DFT results

formula & space group & case & theory & remark & isotropic ¹⁷⁷Hf hyperfine coupling a [MHz] & axial ¹⁷⁷Hf hyperfine coupling b (A∥ = a + 2b) [MHz] \\
\hline
Hf1 O2 & Pca2_1, #29 & O-site vacancy neighboring a F substitutional on O, charge 0, spin 1/2, on the O site with 3 Hf at a mean 2.10 Å and the O site with 4 Hf at a mean 2.18 Å, about C1 symmetry, nucleus: Hf with 5 O at 2.05 to 2.33 Å and 1 F at 2.33 Å, with the most spin & PBEsol on HSE06 geometries & hardly checked against measurements for such a metal; the electron may be partly the host's own; the orbital term is left out, and may be large; the isotropic part lacks core polarization & 0.04 & -4.71 \\
Hf1 O4 Zr1 & Pc, #7 & Y substitutional on Zr neighboring a W substitutional on Hf, polar orthorhombic phase, Hf and Zr in alternate (001) planes, charge -1, spin 1, about C1 symmetry, nucleus: Hf with 7 O at 2.03 to 2.26 Å, 3.48 Å from the atom with the most spin & HSE06 & hardly checked against measurements for such a metal; the isotropic part lacks core polarization & 5.71 & 0.27 \\
zircon-type HfSiO4 & - & F substitutional on O neighboring a F substitutional on O, charge +1, spin 1/2, about C2 symmetry, nucleus: Hf with 8 O at 2.11 to 2.31 Å, 5.52 Å from the atom with the most spin, mean of 2 alike & r²SCAN on HSE06 geometries & this charge is never the stable one; the isotropic part lacks core polarization & 2.47 & 0.12 \\